DFT results

Task: estimate the RPBE on rescaled r2SCAN geometries result for interstitial O in Pd2Si [P-62m] (most stable site, O taken from H2O with release of H2) (remark: not checked against measurements).
Answer: solution energy (without zero-point energy) 2.23 eV and solution energy (with zero-point energy from r2SCAN) 2.01 eV

Task: estimate the r2SCAN+rVV10 result for monoclinic (P21/c) HfO2 with Lu on 12.5% of the cation sites and Nb on 12.5% of the cation sites (stress-free, one quasi-random Hf24Lu4Nb4O64 cell).
Answer: mean Born effective charge of Lu 3.84 e, mean Born effective charge of Hf 5.20 e, mean Born effective charge of Nb 6.19 e and mean Born effective charge of O -2.58 e

Task: estimate the r2SCAN meta-GGA result for the bcc W(110) / Ir2Si-terminated MnP-type IrSi(101) junction (bottom-to-top order, commensurate at 15:4 surface unit cells, ≤2.4% strain, close-packed directions aligned) (remark: an idealized interface; a lower structure may exist).
Answer: interlayer spacing (between the lower W and the upper IrSi) 2.32 Å, shortest W-Si distance (between the lower W and the upper IrSi) 2.55 Å and shortest W-Ir distance (between the lower W and the upper IrSi) 2.53 Å

Q: What does r2SCAN meta-GGA give for interstitial N at the coincidence interface of tetragonal MoSi2(110) with Ti(0001) (one solute atom per 0.71 nm², matched at 4:9 surface cells, rotated by 0.1°, Ti strained by 2.8% and 2.5%) (remark: not checked against measurements; an idealized interface, with no sites tried inside the Ti)?
A: The segregation energy from an interstitial site in bulk MoSi2 (negative if bound) (most stable site) is -5.75 eV.

Q: What does HSE06 ΔSCF on r2SCAN+rVV10 geometries give for a C atom (bonded to 3 H and N; one of 8 alike) of intact adsorbed Zr(NMe2)4 on hydroxylated α-Al₂O₃ (0001) facet with bridge-bonded OH at a surface concentration of 15.3/nm² (θ = 0.73 nm⁻²) (remark: not checked against measurements)?
A: The core-level C 1s binding-energy shift (relative to C bonded to 3 H and N in gaseous Zr(NMe2)4) is -1.15 eV.

Q: What does DD-PBE0 on HSE06 geometries give for Ni(Hf) in monoclinic HfO₂ (charge +1, spin 1/2, about C1 symmetry, nucleus: O with 3 Hf at 2.04 to 2.17 Å, 2.79 Å from the atom with the most spin) (remark: a lower, rearranged state exists; the ground state is unsure)?
A: The isotropic ¹⁷O hyperfine coupling a is -6.71 MHz, the axial ¹⁷O hyperfine coupling b (A∥ = a + 2b) is -6.22 MHz, the quadrupole coupling eQVzz/h of ¹⁷O is 1.19 MHz and the net spin on the atom (in its Voronoi cell) is 0.034 electrons.

Q: What does r2SCAN on r2SCAN+rVV10 geometries give for a surface O atom (bonded to 2 H and Al; donating an H bond to Cl, donating an H bond to O; level with the adsorbate-free surface's top heavy atom) beside reacted HfCl4 (split into Cl3Hf (on O) and Cl (with no bond to the surface)) on AlN(0001) with 75% OH and 25% H₂O on the top-layer Al sites (θ = 1.00 nm⁻²) (remark: the slab has an unscreened polarization field; the surface is metastable, as it has a lower form; other products may be lower)?
A: The Bader charge of O (ground state) is -1.44 e and the Bader charge of O (with the core hole, counting its charge) is -0.88 e.

Task: estimate the binary-encounter-Bethe (BEB) theory on Hartree-Fock orbitals with an ωB97M-V threshold result for gaseous AsCl2(OtBu) (name: (tert-butoxy)dichloroarsine) (remark: not checked against measurements).
Answer: total electron-impact ionization cross section at 12 eV 0.253 Å², total electron-impact ionization cross section at 15 eV 1.86 Å², total electron-impact ionization cross section at 20 eV 6.44 Å², total electron-impact ionization cross section at 30 eV 13.3 Å², total electron-impact ionization cross section at 50 eV 19.2 Å² and total electron-impact ionization cross section at 70 eV 20.6 Å²

Q: What does ωB97M(2)//PBE0-D3(BJ) give for the gas-phase reaction Sc(N(CH3)2)3 → Sc(N(CH3)2)2(CH3N) + CH3 (remark: not checked against measurements)?
A: The reaction enthalpy at 298 K is 343.0 kJ/mol.

Task: estimate the HSE06 hybrid DFT result for La on Hf's site in HfZrO4 [Pc] (polar orthorhombic phase, Hf and Zr in alternate (001) planes, charge +2, spin 3/2, about C1 symmetry, nucleus: Zr with 7 O at 2.03 to 2.28 Å, 7.65 Å from the atom with the most spin) (remark: a lower, rearranged state exists; the defect's images may have set the spin's place; the isotropic part lacks core polarization).
Answer: axial ⁹¹Zr hyperfine coupling b (A∥ = a + 2b) -1.84 MHz

Q: What does DFT (PBEsol) give for Ag_Ru at an edge ⟨a⟩ dislocation with a prismatic glide plane in Ru [P6₃/mmc] (b = 1/3⟨11-20⟩, line direction [0001], slip plane (1-100), one defect per 8.5 Å of dislocation line) (remark: the same calculation in r2SCAN missed its lab check in other metals)?
A: The binding energy to the dislocation (positive if they attract) is 1.50 eV.

Q: What does DFT (PBEsol) give for RP-structured Sr₃Zr₂O₇ ((001) film at 0% biaxial strain, space group Cmc21, the ideal Ruddlesden-Popper cell's axes a ≤ b, single domain at 0 K and fixed strain) (remark: not checked against measurements)?
A: The permittivity between fields of ±1 MV/cm (normal to the film) is 19.1, the polarization induced by 1 MV/cm (normal to the film) is 1.60 μC/cm² and the energy density stored at 1 MV/cm (normal to the film) is 0.80 J/cm³.

Task: estimate the DFT (PBEsol) result for the step along [010] on the Al-terminated (100) surface of NiAl [Pm-3m] (1 ML step without reconstruction, from vicinal (201) (w_terrace = 5.7 Å), 2nd most stable step-edge termination at mid-range μ in PBEsol, CN_min = 6 (Al), ΔN_Al = +0.5 per period referenced to bulk and terraces).
Answer: lowering of the step energy by relaxation (per period) 19 meV, number of missing neighbours per period (within 2.98 Å, beyond the terraces') 6, step period 2.86 Å and step height 2.86 Å

Task: estimate the DFT-LDA result for ZrO₂:(Y,Nb) in the polar Pca2₁ phase, on 6.25% and 6.25% of cation sites respectively (zero stress, single Zr₂₈Y₂Nb₂O₆₄ SQS, single domain, axis 1 ∥ long axis, axis 3 ∥ P (fluorite reference)) (remark: not checked against measurements).
Answer: piezoelectric constant e33 -1.82 C/m², piezoelectric constant e31 -1.30 C/m², piezoelectric constant e32 -1.72 C/m², piezoelectric constant e15 -0.18 C/m² and piezoelectric constant e24 0.82 C/m²

Task: estimate the optB88-vdW//r2SCAN+rVV10 result for the reaction Ru(tmm)(CO)3 → Ru(tmm)(CO)2* + CO* (and then CO leaves to the gas; Ru(tmm)(CO)3 = tricarbonyl(trimethylenemethane)ruthenium) on amorphous-like RuO₂ layer on Ru(0001) with 3.8 surface OH per nm² (modelling Ru's native oxide) (cell footprint 1.57 nm²) (remark: not checked against measurements; its electronic state is in doubt; one patch of a glass that a learned potential made).
Answer: reaction energy (from the separated reactants to the adsorbed products, with the surface annealed) -0.58 eV, reaction energy (from the separated reactants to the separated products, with the surface annealed) 0.68 eV and desorption energy of the gaseous product 1.26 eV

Task: estimate the r2SCAN meta-GGA result for N on O's site in amorphous In-Zn oxide (In:Zn = 1:3) (at an O site originally bonded to Zn at 1.99 Å, Zn at 2.02 Å, In at 2.13 Å, In at 2.30 Å) (remark: a learned potential made the glass; not checked against measurements, and a related check on crystals missed; a single hole may be bound too weakly; one site in one model).
Answer: transition level below conduction band (0/-1) 0.75 eV and transition level above valence band (0/-1) 0.27 eV

Q: What does HSE06 hybrid DFT give for H interstitial in 4:1:1 (In:Ga:Zn) amorphous In-Ga-Zn oxide (averaged over 3 sites with the hydroxyl O coordinated by 2 In and 1 Ga, E_F at the CBM, referenced to ½H₂) (remark: a learned potential made the glass; not checked against measurements)?
A: The formation energy (charge +1) is -0.92 eV.

Q: What does PBE0-D3(BJ)//ωB97X-D3(BJ) give for the gas-phase silylation Al(CH3CH(CH3)O)(CH3)2 + Si2H6 → Al(SiH3)(CH3)2 + SiH3OCH(CH3)2 (remark: not checked against measurements; the saddle lies below the separated products)?
A: The activation enthalpy at 298 K (from separated reactants, singlet path) is 28.0 kJ/mol.

Task: estimate the r2SCAN meta-GGA result for wurtzite-structure ZnO with 25% of its cation sites occupied by Be ((0001) film, 0% epitaxial strain, one Zn₃₆Be₁₂O₄₈ SQS supercell) (remark: not checked against measurements).
Answer: electromechanical coupling kt² 4.4 %

Q: What does DFT (PBEsol) give for RhPb2 [I4/mcm] (r2SCAN structure)?
A: The ballistic conductance per area (across the (001) plane) is 0.428 ×10¹⁵ S/m², the ballistic conductance per area (across the (100) plane) is 0.525 ×10¹⁵ S/m², the ballistic conductance per area (across the (110) plane) is 0.521 ×10¹⁵ S/m², the ballistic conductance per area (across the (101) plane) is 0.474 ×10¹⁵ S/m² and the ballistic conductance per area (across the (111) plane) is 0.479 ×10¹⁵ S/m².

Q: What does r2SCAN + Boltzmann transport with electron-phonon scattering give for ZrCu₄Ag [F-43m] (remark: this method missed its lab check on Hall coefficients for a constant mean free path)?
A: The ordinary weak-field Hall coefficient at 295 K (negative if electron-like) is -0.499 ×10⁻¹⁰ m³/C and the phonon-limited Hall mobility at 295 K is 1.6 cm²/(V s).

Task: estimate the optB88-vdW//r2SCAN+rVV10 result for tricarbonyl(trimethylenemethane)ruthenium adsorbed on a full inhibitor layer of thiophene (bound by thiophene → C4H3S* + ½ H2; 3.9 per nm²) on clean TiN(100) surface (cell footprint 1.78 nm²) (remark: not checked against measurements).
Answer: molecular adsorption energy (negative if bound) -0.86 eV

Q: What does harmonic transition-state theory on optB88-vdW//rev-vdW-DF2 give for the reaction Al(CH3CH(CH2)CH3)2(CH2CHCH2)* → Al(CH3CH(CH2)CH3)(CH2CHCH2)* + CH3CH(CH2)CH3* on Al/Co-terminated CoAl(110) (remark: the same calculation in rev-vdW-DF2 missed its lab check on barriers; a bond is so stretched that an adsorbate may be little more than its pieces; the program warned about an electronic state)?
A: The log10 of the forward rate constant in s⁻¹ (200 °C) is 7.3, the log10 of the forward rate constant in s⁻¹ (300 °C) is 8.1 and the log10 of the forward rate constant in s⁻¹ (400 °C) is 8.7.

Task: estimate the transition-state theory on optB88-vdW//r2SCAN+rVV10 result for the reaction N-H* + APTES → N-Si(OEt)2(C3H8N)* + EtOH (APTES = (3-aminopropyl)triethoxysilane) on amorphous Si3N4 with 4.3 NH2 and 4.3 NH per nm² (1.16 nm² cell, gas at 10 Pa) (remark: r2SCAN+rVV10 missed its lab check on sticking probabilities; a higher saddle may lie on the way; crowded by its periodic images; its edge-sharing tetrahedra may be unusually reactive; one patch of a glass that a learned potential made; the slab has a lower form; with estimated vibrations).
Answer: log10 of the net rate per site in s⁻¹, ignoring competing reactions (150 °C) -4.3, log10 of the net rate per site in s⁻¹, ignoring competing reactions (250 °C) -3.7, log10 of the net rate per site in s⁻¹, ignoring competing reactions (350 °C) -3.8 and log10 of the net rate per site in s⁻¹, ignoring competing reactions (450 °C) -3.9